DFT results

Formula & Symmetry & Functional & Result \\
\hline
tetragonal Sr10Sb4O3 & I4/mmm, no. 139 & r²SCAN+rVV10 & B_0 47 GPa \\
rhombohedral Cd2TeSe & R3m, no. 160 & AMSET without the carriers' screening of phonons (r²SCAN's bands fitted to HSE06's, with spin-orbit coupling) & μ_e (AMSET, 600 K) 184 cm² V⁻¹ s⁻¹; peak n-type thermoelectric power factor S²σ at 600 K from AMSET 4.0 μW/(cm K²); thermoelectric power from AMSET for 10¹⁹ electrons/cm³ at 600 K -135 μV/K; peak n-type ZT at 600 K with an assumed lattice thermal conductivity 0.20; AMSET electron mobility along the second-best axis at 600 K 187 cm² V⁻¹ s⁻¹; intrinsic electron–polar-phonon scattering rate at 600 K 74.7 per ps \\
wurtz-kesterite SnZnLi2S4 (011) & - & r²SCAN & E_surf 0.4 J/m2 \\
orthorhombic BeMn2B2 & Cmmm, no. 65 & r²SCAN & enthalpy of formation -0.3 eV atom⁻¹ \\
Ba3Cu2O5 & Immm & Boltzmann equation in the hybrid HSE06 & off-diagonal share of the phonon thermal conductivity at 300 K calculated with HSE06 8.10 %; mean phonon Γ/ω (HSE06, 300 K) 3.5 % \\
orthorhombic Rh2Sc3Ge3 & Cmcm, no. 63 & r²SCAN & enthalpy of formation -1.0 eV atom⁻¹ \\
cubic Fe2HgO4 & Fd-3m, no. 227 & r²SCAN+U & net spin moment 0.0 μB per atom \\
orthorhombic TaDyN2 & Pnma, no. 62 & r²SCAN & density ρ 12.35 g cm⁻³; E_hull (compound itself excluded from the hull) 10 meV per atom; DOS at E_F 0.11 per eV per atom \\
chalcopyrite SnMgP2 & - & HSE06 with spin-orbit coupling where it matters, at 300 K & hole density-of-states effective mass (HSE06) 0.66 m_e \\
tetragonal TiOF & P4/mmm, no. 123 & r²SCAN+D4 & mean atomic volume 11 Å³ per atom \\
Ti2AlB2 & Cmmm & r²SCAN & B_0 178 GPa \\
tetragonal Ca4OF6 (111) & P4_2/nmc, no. 137 & r²SCAN & E_surf 0.8 J/m2 \\